compound & symmetry & case & theory & remark & result & experiment \\
\hline
Mg3UN4 & P2/c & - & r2SCAN meta-GGA & - & modulus of elasticity in shear 76 GPa; Young's modulus 195 GPa & - \\
Ca₂CuGe & Amm2, #38 & - & derived from r2SCAN, and from the RPA on the lowest face (on RPBE's orbitals, with r2SCAN's relaxation) & - & Rice–Thomson ratio μb/γ (b = atomic spacing, γ = RPA surface energy) 11.8 & - \\
eta-carbide Ti₃NiAl₂C & - & point defect Heᵢ & r2SCAN meta-GGA & - & ΔM_tot of the cell on adding one He atom 0.00 μB & - \\
Pd5Ag2Bi & I4/mmm & - & r2SCAN meta-GGA & - & crystallographic density Dx 11.91 g/cc; signed distance to the hull of all other phases (positive above) -7 meV atom⁻¹; Fermi-level density of states 0.43 per eV per atom & - \\
NaPb₂Se₃ & Immm, #71 & - & r2SCAN+rVV10 & - & K0 45 GPa & - \\
pyrochlore Lu₂Ru₂O₇ & - & point defect Pᵢ & r2SCAN meta-GGA & may include the filling of a band & Eb of one added P atom 0.43 eV & - \\
Tl2SiSe3 & P-1 & - & r2SCAN+rVV10 & - & modulus of elasticity in shear 9 GPa; Young's modulus 24 GPa & - \\
2H-tungsten(IV) selenide & - & - & HSE06 hybrid DFT & - & calculated VBM–CBM gap 1.42 eV & band gap = 1.2 eV (n-type) \\
VIn₃₁Sn₁₆Se₁₆ & P2, #3 & - & r2SCAN+rVV10 & - & crystallographic density Dx 5.44 g/cc; signed distance to the hull of all other phases (positive above) 81 meV atom⁻¹; cohesive energy per atom 3.17 eV/atom; Fermi-level density of states 0.00 per eV per atom & - \\
(110)-oriented CsCl-type RhGa surface & - & - & RPBE & - & O adsorption energy (RPBE) 0.99 eV; RPBE-calculated adsorption energy E_ads for CO -1.41 eV; difference in adsorption energy (O minus CO) calculated with the RPBE functional 2.40 eV & - \\
V₂Mn₄Al₃ & I4/mmm, #139 & - & r2SCAN meta-GGA & - & maximum on-site magnetic moment 3.32 μB; magnetization 0.00 T; spin polarization ratio at the Fermi energy (absolute value) 0.00 %; lowest energy among non-FM spin configurations, referenced to FM -61 meV per magnetic atom & - \\
(011)-oriented NbSn₂ surface & Fddd, #70 & - & r2SCAN meta-GGA & - & r2SCAN E_ads(CH₄, molecular) -0.16 eV & - \\
Cd2Ge2Sb3P & C2 & - & HSE06 hybrid DFT & - & calculated VBM–CBM gap 0.44 eV & - \\
YRh₃P & I4mm, #107 & - & r2SCAN meta-GGA & - & volume per atom 16.3 Å^3/atom & - \\
(041)-oriented Mn₅Ga surface & Cmmm, #65 & - & r2SCAN meta-GGA & - & surface energy σ 1.71 J/m² & - \\
(011̄8)-oriented MnNi₄Ga₃ surface & R3̄m, #166 & - & r2SCAN meta-GGA & - & meta-GGA (r2SCAN) adsorption energy for *H -0.68 eV; r²SCAN adsorption energy of CO -1.656 eV; difference in adsorption energy (H minus CO) at the r2SCAN level 0.97 eV & - \\